First-principles data

With PBE0-D3(BJ)/SMD//B3LYP-D4, we obtain for the aqueous oxidation of the Si-Ge bond of Si(OH)-Ge at a corner of a ten-atom cage cut from silicon and capped with H, as on a (111) face, with Si elsewhere (a cluster model of SiGe) by H2O2 (3 further explicit waters, etchant at 1 mol/L, multistep oxidation) (remark: this method missed its lab check) a Gibbs energy of the reactant complex relative to the separated reactants (25 °C) of 15.0 kJ/mol, a Gibbs energy of the first intermediate relative to the separated reactants (adduct, 25 °C) of 73.6 kJ/mol, a Gibbs energy of the second transition state relative to the separated reactants (H transfer, 25 °C) of 76.6 kJ/mol, a Gibbs energy of the second intermediate relative to the separated reactants (adduct, 25 °C) of 72.3 kJ/mol, a Gibbs energy of the third transition state relative to the separated reactants (Ge-O forms, Si-Ge breaks, O-O breaks and 3 H transfers, 25 °C) of 83.1 kJ/mol and a Gibbs energy of the product complex relative to the separated reactants (25 °C) of -397.1 kJ/mol. Calculations on Ni_Ti in anatase TiO2 (I41/amd) (charge -1, spin 1/2, about D2d symmetry, nucleus: O with 2 Ti at 1.86 to 1.93 Å and 1 Ni at 1.98 Å, 1.98 Å from the atom with the most spin, mean of 4 alike) with DFT-HSE06 yield a principal ¹⁷O hyperfine value (smallest in size) of -36.5 MHz, a principal ¹⁷O hyperfine value (middle in size) of -37.3 MHz, a principal ¹⁷O hyperfine value (largest in size) of -53.0 MHz and a core-polarization part of the isotropic ¹⁷O hyperfine coupling of 3.20 MHz. With DFT-HSE06, we obtain for the In_Sn–In_Sn pair in rutile SnO2 (P42/mnm) (charge 0, spin 1, about Cs symmetry, nucleus: O with 1 Sn at 2.13 Å and 2 In at 2.23 to 2.25 Å, with the most spin) a net p spin on the atom (in its PAW sphere) of 0.724 electrons. Calculations on a near-interface In vacancy at Al2O3 on cation-terminated In0.5Ga0.5As(001) (9.3 Å into the In0.5Ga0.5As from interface 2, the lower cation-terminated (001) face of In0.5Ga0.5As against Al2O3, at a site bonded to 4 As) with DFT-HSE06 (remark: one site in one model; the defect moves or rebonds away from this site) yield a net spin moment (charge state +2) of 1 μB, a shortest distance across the vacancy, As-As (charge state +2) of 2.49 Å and a largest Hirshfeld spin of one atom, on In (charge state +2) of 0.39 μB.